Computed values

rev-vdW-DF2//r2SCAN+rVV10 predicts that SiMe3(OEt) adsorbed on amorphous SiO2 with 2.1 OSiMe3 and 2.1 OH per nm² (undissociated, 0.69 molecules/nm²) (remark: not checked against measurements; one small patch, and a learned potential made the glass; the surface is metastable, as it has a lower form) has an adsorption energy (negative if bound) of -0.97 eV.